Computed values

## triclinic MgFeV(P2O7)2 [P1]
r²SCAN+U results
dNN(P–O): 1.49 Å
dNN(V–O): 1.90 Å
dNN(Fe–O): 1.93 Å
dNN(Mg–O): 1.97 Å

## NiIrAs [P4/nmm]
r²SCAN results
dNN(Ir–As): 2.35 Å
dNN(Ni–As): 2.36 Å

## cubic InF3 [Pm-3m]
r²SCAN results
dNN(In–F): 2.07 Å

## tetragonal W2Cr [I4/mmm]
r²SCAN results
dNN(W–Cr): 2.63 Å

## tetragonal MnCoRh4Ga2 [P4/mmm]
r²SCAN results
dNN(Co–Rh): 2.58 Å
dNN(Rh–Ga): 2.58 Å
dNN(Mn–Rh): 2.61 Å

## Ba3LaInSe6 [R-3c]
r²SCAN+rVV10 results
dNN(In–Se): 2.78 Å
dNN(La–Se): 3.00 Å
dNN(Ba–Se): 3.32 Å

## triclinic C2H3N3OS [P-1]
r²SCAN+rVV10 results
dNN(H–N): 1.01 Å
dNN(C–O): 1.23 Å
dNN(C–N): 1.30 Å
dNN(C–S): 1.75 Å

## Mn5Si3-type Y5Si3
r²SCAN results
dNN(Y–Si): 2.91 Å

## Ti3Ni2In3 [P-62m]
r²SCAN results
dNN(Ti–Ni): 2.63 Å
dNN(Ni–In): 2.76 Å

## Al2Np2O5 [P4/mmm]
r²SCAN results
dNN(Al–O): 1.87 Å
dNN(Np–O): 2.61 Å

## tetragonal Ti4NiRh3 [P4/mmm]
r²SCAN results
dNN(Ti–Ni): 2.59 Å
dNN(Ti–Rh): 2.66 Å

## triclinic C22H28N6O8Zn [P-1]
r²SCAN+rVV10 results
dNN(H–O): 0.98 Å
dNN(H–C): 1.08 Å
dNN(C–O): 1.25 Å
dNN(N–C): 1.32 Å
shortest C–C distance: 1.39 Å
dNN(N–Zn): 2.09 Å